Q: What does PBEsol+DMFT give for Fe<sub>2</sub>NiSn (space group P4/mmm) (keeping the Ir<sub>2</sub>NiSn lattice)?
A: The largest screened d-shell local moment in the paramagnetic phase is 2.242 μ_B and the largest instantaneous d-shell magnetic moment is 2.542 μ_B.

Q: What does DFT-PBEsol give for palmierite-type strontium orthovanadate?
A: The formation enthalpy is -2.96 eV/atom.

Task: estimate the PBEsol+SOC result for Y<sub>2</sub>CoRu<sub>2</sub> (space group Immm).
Answer: magnetic moment per atom 0.26 μB per atom

Q: What does DFT (r2SCAN) give for lead selenide (PbSe) (space group I-43m)?
A: The optical transition energy (median) is 4.859 eV.

Q: What does DFT-PBEsol give for La2Pd3CuGa4 (space group P-4m2)?
A: The volume per atom is 18.9 Å³/atom.

Task: estimate the r2SCAN+D3(BJ) result for NbSn2SSe5 (space group P3m1) (at 3 GPa).
Answer: volumetric strain -6.912 %

Q: What does HSE12s give for ordered Hf<sub>0.5</sub>Zr<sub>0.5</sub>Se<sub>1.75</sub>Te<sub>0.25</sub> (space group Cm) (uniaxial strain ∥ [001]: +2%, transverse dimensions constant)?
A: The computed minimum direct band gap is 0.415 eV.

Q: What does DFT-PBEsol give for NaLi<sub>5</sub>Se<sub>6</sub> (space group R32)?
A: The formation enthalpy is -0.86 eV/atom.